First-principles data

Task: estimate the hybrid DFT (HSE06) result for substitutional Sn on the Ga site plus added F near the a-SiO$_2$/a-InGaZnO$_4$ heterointerface (interface model 2) (d$_{int}$ = 3.9 Å (in a-InGaZnO$_4$, from interface #1)) (remark: one site in one model; shallow levels aren't counted).
Answer: stable charge across the gap of amorphous InGaZnO4 0.00 e

Task: estimate the HISS result for V_O–2F complex near the interface of a-Al$_2$O$_3$ on a-InGaZnO$_4$ (d$_{int}$ = 2.5 Å (in a-InGaZnO$_4$, from interface #2)) (remark: one site in one model; shallow levels aren't counted).
Answer: stable charge across the gap of amorphous InGaZnO4 0.00 e